Computed values

1. CuS$_2$O$_7$ [P$\bar{1}$]: LDA+U (remark: doubtful) electron effective mass 2.39 electron masses
2. Cd$_2$Zn$_5$Te$_7$ [R3m]: DFT (PBEsol) electron effective mass 0.07 electron masses
3. PSF$_3$ (trifluorophosphine sulfide) [Pmn2$_1$], at a pressure of 2 GPa: vdW-DF-cx electron effective mass 1.73 electron masses
4. K4AuI2Cl [P-1]: r2SCAN meta-GGA electron effective mass 0.63 electron masses
5. ZnGaAlS$_4$ [I$\bar{4}$]: DFT-LDA electron effective mass 0.26 electron masses
6. LiBa$_4$Ta$_3$O$_{12}$ [Im$\bar{3}$m]: r2SCAN meta-GGA electron effective mass 0.80 electron masses
7. TlCuSe [P6$_3$/mmc]: TASK electron effective mass 0.25 electron masses
8. NaLi$_2$AcP$_2$ [P$\bar{3}$m1]: r2SCAN meta-GGA electron effective mass 0.48 electron masses
9. Ca$_4$SnTe$_5$ [I4/mmm]: DFT (PBEsol) electron effective mass 0.13 electron masses
10. MgCu$_2$SiSSe$_3$ [Cm]: SCAN+rVV10 electron effective mass 0.18 electron masses
11. PbIn$_2$Te$_4$ [I422], in the unit cell of BaIn$_2$Te$_4$: HSE06 hybrid DFT electron effective mass 0.19 electron masses
12. C4H12F4O2Se2Sn2 [P-1]: r2SCAN+D3(BJ)-ATM (remark: doubtful) electron effective mass 1.61 electron masses
13. SrLi$_2$S$_2$ [I4$_1$/amd]: r2SCAN meta-GGA electron effective mass 0.54 electron masses
14. CaBi$_2$TiO$_6$ [R3], at a pressure of 4 GPa: DFT (PBEsol) (remark: doubtful) electron effective mass 1.23 electron masses
15. cubic perovskite lead hafnium oxide: HSE06 hybrid DFT electron effective mass 0.28 electron masses
16. h-boron nitride, -2.4% strain applied along the [1$\bar{1}$00] axis: DFT-LDA electron effective mass 0.50 electron masses